Calculated properties

* Sn2OF5 (C2/m, no. 12), N-on-O substitution (NO), 1 in 4: r2SCAN net μ_spin per cell 1 Bohr magnetons, largest local spin magnetic moment μ_spin 0.172 Bohr magnetons
* niobium tetrafluoride (I4/mmm, no. 139), two-dimensional structure, 1 layer: optPBE-vdW (remark: doubtful: the average over energy may be far from the value at the Fermi level itself, and can even change the other way) density of states within about 0.2 eV of the Fermi energy 0.390 states/eV per atom
* La3TiPd12 (P4/mmm), Sr substituting for La (site 1 of 2), 1 in 6: WC (remark: doubtful: it includes the strain energy of another functional's geometry) substitution energy 1.44 eV
* indium(III) sulfide (P-1, no. 2), Se-on-S substitution (SeS) (site 1 of 3), 1 in 18: PBEsol+D3 calculated widest gap in the density of states around EF 1.143 eV, calculated gap between the highest occupied and lowest unoccupied levels 1.143 eV; vs experiment: undoped In2S3 (I41/amd): band gap 2.1 eV